DFT results

Formula & Symmetry & System & Functional & Electron affinity [eV] \\
\hline
(310) filled skutterudite UFe4P12 surface & - & P-terminated, with 2 Fe beneath, from the bulk band edges & r2SCAN & 4.57 \\
mullite-type Bi$_{2}$Fe$_{2}$Ga$_{2}$O$_{9}$ & - & (010) face, terminated by Bi over 2 O and Ga, from the bulk band edges & HSE06 & 3.18 \\
ordered Ga$_{0.5}$Al$_{1.5}$O$_{3}$ & R$\bar{3}$, #148 & (10$\bar{1}$4) face, terminated by 4 O over GaAl$_{3}$, from the bulk band edges & r2SCAN & 1.44 \\
LaBi2O4I & P4/mmm & (001) surface, ending in half a plane of I over Bi, from the bulk band edges & r2SCAN & 5.32 \\